Computed values

[the study of a defect (r²SCAN, along one configuration coordinate)] β-cadmium diphosphide, Si substitutional on P (Si_P): HR factor of the defect = 5.0, acceptor-related photoluminescence bandwidth (room temperature) = 0.22 eV
[the study of a defect (r²SCAN+rVV10, along one configuration coordinate)] cinnabar (mercuric sulfide), P substitutional on S (P_S): HR factor of the defect = 35.3, acceptor-related photoluminescence bandwidth (room temperature) = 0.39 eV
[the study of a defect (r²SCAN+rVV10, along one configuration coordinate)] CaAl2Br8 (C2/m), Be on Al's site: HR factor of the defect = 41.3, acceptor-related photoluminescence bandwidth (room temperature) = 0.625 eV
[the study of a defect (r²SCAN, along one configuration coordinate)] Cd4ZnS5 (R3m, rhombohedral), P substitutional on S (P_S): HR factor of the defect = 14.0, acceptor-related photoluminescence bandwidth (room temperature) = 0.35 eV
[the study of a defect (r²SCAN+rVV10, along one configuration coordinate)] In3AlAs4 (P-43m, cubic), Ge substitutional on As (Ge_As): HR factor of the defect = 7.4, acceptor-related photoluminescence bandwidth (room temperature) = 0.22 eV
[the study of a defect (r²SCAN+rVV10, along one configuration coordinate)] carbon dioxide (Pa-3, cubic), N substitutional on O (N_O) (remark: relaxed again to a volume 8% smaller than its try's): HR factor of the defect = 3.9, acceptor-related photoluminescence bandwidth (room temperature) = 0.627 eV
[the study of a defect (r²SCAN+rVV10, along one configuration coordinate)] Ag2CdSnSeS3 (Cm, monoclinic), Pd substitutional on Ag (Pd_Ag): HR factor of the defect = 6.3, acceptor-related photoluminescence bandwidth (room temperature) = 0.22 eV
[the study of a defect (r²SCAN+rVV10, along one configuration coordinate)] h-BN (P63/mmc), Be on B's site: HR factor of the defect = 1.9, acceptor-related photoluminescence bandwidth (room temperature) = 0.537 eV